DFT results

When monoclinic Mg2Cs2BrCl2I3 (Pm, #6) is calculated with LDA (remark: doubtful: it includes the strain energy of another functional's geometry), the excess enthalpy over a mechanical mixture of Pm Cs$_{2}$Mg$_{2}$Br$_{3}$I$_{3}$ and Pm Cs$_{2}$Mg$_{2}$Cl$_{3}$I$_{3}$ is -2.959 meV per atom.